4H-SiC [No. 186], Co replacing C (Co<sub>C</sub>), 4H, C k site, -1 charge state, off-center Co, resembling a vacancy–interstitial pair | PBEsol (partly with r2SCAN force constants) + T-matrix (remark: not checked against measurements; the defect's scattering is probably a little low; a charged defect's resonance can depend on the cell's size; from a small supercell, whose images affect the defect strongly) | lowest resonant phonon-scattering frequency, sharp or broad, from the scattering phase shifts: 4.6 THz